Simulation summary

amorphous Al2O3 with 7.2 OH per nm², reaction O-H* + MoO2Cl2 → O-MoO2Cl* + HCl at a full inhibitor layer of HCOOH (bound by HCOOH + OH* → CHO2* + H2O; 4.5 per nm²), 1.11 nm² cell, gas at 10 Pa
functional: transition-state theory on rev-vdW-DF2//r2SCAN+rVV10
remark: not checked against measurements; an unconfirmed saddle; one patch of a glass that a learned potential made; the slab has a lower form; with estimated vibrations
Arrhenius activation energy of the reaction from the adsorbed state (400 °C): 1.82 eV
log10 of the rate constant of the reaction from the adsorbed state in s⁻¹ (400 °C): -0.4
log10 of the reverse rate constant in s⁻¹ (400 °C): 11.1
log10 of the reaction probability per collision (400 °C): -12.2

β-Si3N4(0001) with mixed OH/NH termination (6.0 and 6.0 groups per nm², respectively), reaction O-H* + HfCl4 → O-HfCl3* + HCl at a full inhibitor layer of (dimethylamino)trimethylsilane (bound by SiMe3(NMe2) + H* → SiC3H9* + C2H7N; 2.0 per nm²), less one molecule per cell,, 1.50 nm² supercell, gas pressure 10 Pa
functional: transition-state theory on rev-vdW-DF2//r2SCAN+rVV10
remark: not checked against measurements; from a constrained structure, not a true saddle; the slab has a lower form; with estimated vibrations
Arrhenius activation energy of the reaction from the adsorbed state (250 °C): 1.45 eV
log10 of the rate constant of the reaction from the adsorbed state in s⁻¹ (250 °C): -0.9
log10 of the reaction probability per collision (250 °C): -3.8